Calculated properties

Crystal; Case; Method; Metastable (3+/2+) level relative to the valence band maximum [eV]; Metastable (3+/2+) level's depth below the conduction band minimum [eV]; Metastable (2+/+) level relative to the valence band maximum [eV]; Metastable (2+/+) level's depth below the conduction band minimum [eV]; Metastable (+/0) level relative to the valence band maximum [eV]; Metastable (+/0) level's depth below the conduction band minimum [eV]
rhombohedral perovskite LAO; N at the O position; HSE06; 1.35; 4.12; 1.39; 4.08; 1.26; 4.21